We ran DFT (PBE) on Cu6AlSn [Pmm2] and found that its density of states within about 0.4 eV of the Fermi level is 0.278 states/eV per atom.